Simulation summary

1. Co3RhSi4 (R3), Ge-on-Si substitution (next to 6 Co, 1 Rh and 6 Si), 1 in 16: DFT-PBE length of lattice vector a 6.381 angstrom, length of lattice vector c 7.898 angstrom, mean dopant–neighbour distance over the 13 closest atoms 2.637 angstrom, volumetric strain based on volume per atom 0.809 %